Calculated properties

Within DFT-r2SCAN, Zn solute at the Σ9(114)[1-10] STGB in bcc W (solute on the roomiest W site, 0.85 nm² of boundary per solute atom) (remark: this method missed its lab check) is found to have a segregation energy from a substitutional site in bulk W (negative if bound) of -0.63 eV.